{"compound": "L12 TiPt₃", "space_group": "Pm3̄m", "method": "MACE-MPA-0 (machine-learned potential)", "remark": "without LO-TO splitting", "highest optical phonon frequency at Γ [cm^-1]": 182}
{"compound": "Sc₂In₂Al₃N₇", "space_group": "R3m", "method": "PBEsol", "remark": "without LO-TO splitting", "highest optical phonon frequency at Γ [cm^-1]": 709}
{"compound": "Cs₃KRb₂Au₃I₃", "space_group": "Cm", "method": "r²SCAN+D3(BJ)", "remark": "without LO-TO splitting", "highest optical phonon frequency at Γ [cm^-1]": 103}
{"compound": "Mg5TeSe4", "space_group": "Immm", "method": "PBEsol", "remark": "without LO-TO splitting", "highest optical phonon frequency at Γ [cm^-1]": 290}
{"compound": "YCuSe2", "space_group": "C2/m", "method": "r2SCAN", "remark": "without LO-TO splitting", "highest optical phonon frequency at Γ [cm^-1]": 209}
{"compound": "chalcopyrite CdGeP2", "space_group": "I-42d", "system": "-0.5% uniaxial strain along [001]", "method": "optB88-vdW", "remark": "without LO-TO splitting", "highest optical phonon frequency at Γ [cm^-1]": 355}
{"compound": "YGaCO", "space_group": "R-3m", "system": "on the lattice of YAlCO", "method": "MACE-MPA-0 (machine-learned potential)", "remark": "without LO-TO splitting", "highest optical phonon frequency at Γ [cm^-1]": 575}
{"compound": "Li₂SrI₄", "space_group": "C2/m", "method": "PET-OMat-S (machine-learned potential)", "remark": "without LO-TO splitting", "highest optical phonon frequency at Γ [cm^-1]": 293}